At the rev-vdW-DF2 level, the reaction SiH3SiHSiH3* → SiH3SiH* + SiH3* on Sc/Si-terminated ScSi(010) (axes c < a < b) shows a d(Si–Si) at the saddle point for the bond being cleaved of 2.54 angstrom, a magnitude of the imaginary vibrational wavenumber at the saddle point, slab kept rigid of 60 cm⁻¹, a net atomic Bader charges summed over the adsorbate in the transition state of -1.48 e and a ΔZPE‡ (forward) of -0.08 eV.